diamond (carbon), O–vacancy pair (O_C–V_C), charge -1, spin 3/2, about Cs symmetry, nucleus: C with 4 C at 1.53 to 1.55 Å, 6.6 Å from the atom with the most spin | HSE06 (remark: the ground state is unsure) | ¹³C isotropic hyperfine parameter a_iso 10.1 MHz | b(¹³C) (where A∥ = a + 2b) 1.28 MHz | Voronoi atomic spin population ρ 0.029 electrons | l = 0 projected spin population in the atom's PAW sphere 0.005 electrons | PAW-sphere p spin population of the atom 0.018 electrons
4H-silicon carbide, Fe-for-Si substitution (Fe_Si), 4H polytype, charge 0, spin 2, on the hexagonal site of Si, about Cs symmetry, nucleus: C with 3 Si at 1.87 to 1.90 Å and 1 Fe at 1.98 Å, 1.98 Å from the atom with the most spin, mean of 2 alike | HSE06 | ¹³C isotropic hyperfine parameter a_iso -4.78 MHz | b(¹³C) (where A∥ = a + 2b) -3.21 MHz | Voronoi atomic spin population ρ -0.089 electrons | l = 0 projected spin population in the atom's PAW sphere -0.005 electrons | PAW-sphere p spin population of the atom -0.067 electrons